SrHOI [C2/m], neutral Sr vacancy, 32-atom cell; DFT (r2SCAN) (remark: doubtful: the moment doesn't fit the electron count, so bands are partly filled on this k-mesh); theoretical width of the largest electronic gap close to EF 4.350 eV; theoretical electronic gap between occupied and empty levels 0.000 eV
ZrSn2O6 [P-31m]; DFT (r2SCAN); theoretical width of the largest electronic gap close to EF 3.949 eV; theoretical electronic gap between occupied and empty levels 3.949 eV